## dissociative electron attachment to gas-phase In(O)H yielding O⁻ and InH
CCSD(T)//ωB97X-D3(BJ) results
remark: not checked against measurements
thermochemical reaction threshold ΔE(0 K): 2.02 eV

## gas-phase dissociative ionization e⁻ + IrCp(CO)(PH3) → IrCp(PH3) + CO⁺ + 2 e⁻
B2GP-PLYP-D3(BJ)//ωB97X-D3(BJ) results
remark: not checked against measurements
thermochemical reaction threshold ΔE(0 K): 17.41 eV

## dissociative (e,2e) reaction of gas-phase AsF<sub>5</sub> leading to neutral AsF<sub>4</sub> and the F⁺ ion
ωB97M-V//ωB97X-D3(BJ) results
remark: not checked against measurements
thermochemical reaction threshold ΔE(0 K): 21.63 eV

## the gas-phase ion-pair formation e⁻ + HNsBu2 → CH3CH2CH(CH3)NH⁺ (rearranged) + CH3CHCH2CH3⁻ + e⁻, parent molecule: di-sec-butylamine
ωB97M-V//ωB97X-D3(BJ) results
remark: not checked against measurements
thermochemical reaction threshold ΔE(0 K): 8.29 eV

## reaction AlCl2(PH3)(g) + e⁻ → AlCl(PH3)⁺(g) + Cl(g) + 2e⁻
r²SCAN-D4//ωB97X-D3(BJ) results
remark: not checked against measurements
thermochemical reaction threshold ΔE(0 K): 11.07 eV

## loss of neutral NH<sub>2</sub> on electron ionization of gas-phase V(NH<sub>2</sub>) to leave V⁺ and 2 free electrons
r²SCAN-D4//ωB97X-D3(BJ) results
remark: not checked against measurements
thermochemical reaction threshold ΔE(0 K): 10.33 eV

## gas-phase dissociative electron attachment e⁻ + SnMe2(NH2) → SnMe(NH2)⁻ + CH3
PBE0-D3(BJ)//ωB97X-D3(BJ) results
remark: not checked against measurements
thermochemical reaction threshold ΔE(0 K): 0.88 eV

## dissociative (e,2e) reaction of gas-phase CHI leading to neutral CI and the H⁺ ion
PBE0-D3(BJ)//ωB97X-D3(BJ) results
remark: a ground state's spin is unsure
thermochemical reaction threshold ΔE(0 K): 16.98 eV

## gas-phase dissociative ionization e⁻ + Ti(C5Me5)(OMe) → Ti(C5Me5)⁺ + OCH3 + 2 e⁻
PBE0-D3(BJ)//ωB97X-D3(BJ) results
remark: not checked against measurements
thermochemical reaction threshold ΔE(0 K): 9.93 eV

## gas-phase dissociative electron attachment e⁻ + GaCl2(NHtBu) → GaCl(NHtBu)⁻ + Cl
r²SCAN-D4//ωB97X-D3(BJ) results
remark: not checked against measurements
thermochemical reaction threshold ΔE(0 K): 2.05 eV

## gas-phase dissociative ionization e⁻ + HfCp(NH2)3 → Hf(NH2)3⁺ + Cp + 2 e⁻
B2GP-PLYP-D3(BJ)//ωB97X-D3(BJ) results
remark: not checked against measurements
thermochemical reaction threshold ΔE(0 K): 10.28 eV

## gas-phase ion-pair formation e⁻ + Mo(O)Me → MoO⁺ + CH3⁻ + e⁻
B2GP-PLYP-D3(BJ)//ωB97X-D3(BJ) results
remark: not checked against measurements; a ground state's spin is unsure
thermochemical reaction threshold ΔE(0 K): 10.32 eV

## gas-phase ion-pair formation e⁻ + ZnMe(OMe) → Zn(OMe)⁻ + CH3⁺ + e⁻
r²SCAN-D4//ωB97X-D3(BJ) results
remark: not checked against measurements
thermochemical reaction threshold ΔE(0 K): 11.56 eV

## the gas-phase dissociative ionization e⁻ + AlMe2(OSiMe3) → AlMe(OSiMe3) + CH3⁺ + 2 e⁻
r²SCAN-D4//ωB97X-D3(BJ) results
remark: not checked against measurements
thermochemical reaction threshold ΔE(0 K): 13.40 eV

## gas-phase EI fragmentation CHF<sub>2</sub>Br + e⁻ → [CF<sub>2</sub>Br]⁺ + H + 2e⁻
ωB97M-V//ωB97X-D3(BJ) results
thermochemical reaction threshold ΔE(0 K): 12.53 eV

## gas-phase dissociative electron attachment e⁻ + Al(vinyl)3 → Al(vinyl)2 + C2H3⁻
B2GP-PLYP-D3(BJ)//ωB97X-D3(BJ) results
remark: not checked against measurements
thermochemical reaction threshold ΔE(0 K): 3.32 eV

## the gas-phase dissociative ionization e⁻ + AlH3(NHMe2) → AlH3 + HNMe2⁺ + 2 e⁻
PBE0-D3(BJ)//ωB97X-D3(BJ) results
remark: not checked against measurements
thermochemical reaction threshold ΔE(0 K): 9.41 eV

## gas-phase ion-pair formation e⁻ + ZrF4(SMe2) → ZrF4⁻ + Me2S⁺ + e⁻
r²SCAN-D4//ωB97X-D3(BJ) results
remark: not checked against measurements
thermochemical reaction threshold ΔE(0 K): 8.54 eV

## F-loss channel forming CuCl⁻ in DEA to gaseous CuFCl
r²SCAN-D4//ωB97X-D3(BJ) results
remark: not checked against measurements; an electronic state is unsure
thermochemical reaction threshold ΔE(0 K): 2.25 eV

## the gas-phase dissociative electron attachment e⁻ + CuCp(PF3) → Cu(PF3) + Cp⁻
ωB97M-V//ωB97X-D3(BJ) results
remark: not checked against measurements
thermochemical reaction threshold ΔE(0 K): 2.07 eV

## gas-phase DEA reaction RhHCl2 + e⁻ → RhCl2 + H⁻
CCSD(T)//ωB97X-D3(BJ) results
remark: not checked against measurements; a ground state's spin is unsure
thermochemical reaction threshold ΔE(0 K): 1.66 eV

## gas-phase ion-pair formation e⁻ + Hdmae → CH2NMe2⁺ + CH2OH⁻ + e⁻, parent molecule: 2-dimethylaminoethanol
PBE0-D3(BJ)//ωB97X-D3(BJ) results
remark: not checked against measurements
thermochemical reaction threshold ΔE(0 K): 9.24 eV

## gas-phase dissociative electron attachment e⁻ + triaz → (CH3)2CHNN⁻ (as loosely held pieces) + NiPr, parent molecule: the neutral radical of the 1,3-diisopropyltriazenido ligand
B2GP-PLYP-D3(BJ)//ωB97X-D3(BJ) results
remark: not checked against measurements
thermochemical reaction threshold ΔE(0 K): 0.83 eV

## gas-phase electron-impact dissociative ionization e + SiOF(OH) → SiOF⁺ + OH + 2e
B2GP-PLYP-D3(BJ)//ωB97X-D3(BJ) results
remark: not checked against measurements
thermochemical reaction threshold ΔE(0 K): 15.31 eV